First-principles data

HSE06 gives CoNi5O6 [P-3m1] a largest spin moment on one atom of 2.646 μB.
PBE+U gives Cs6Cr2O7 [P21/c] a largest spin moment on one atom of 1.950 μB.